1. CaCu3Mn2Ru2O12 [C2/m]: DFT-r2SCAN computed energy gap 0.00 eV
2. LiMgBN2 [I-4m2]: DFT-r2SCAN magnetic moment 0.00 μ_B/atom